Calculated properties

With PBEsol, we obtain for Ca2AgInTe4 (space group I-42m) a C44 of -0.73 GPa. Calculations on ordered Mg0.25Cd0.25Zn0.5S (space group P3m1) with PBEsol yield a wavenumber of the lowest-lying optical phonon at the Brillouin zone centre (negative if imaginary) of 41.72 cm-1, a one-third of the trace of the high-frequency dielectric tensor of 5.594, a Tr(κL)/3 at 300 K of 9.221 W m⁻¹ K⁻¹, a basal-plane (⊥ c) lattice thermal conductivity at T = 300 K of 10.67 W m⁻¹ K⁻¹, a c-axis κ_lat at 300 K of 6.325 W m⁻¹ K⁻¹ and a direction-averaged lattice contribution to the thermal conductivity at 300 K with every element isotopically pure of 9.553 W m⁻¹ K⁻¹.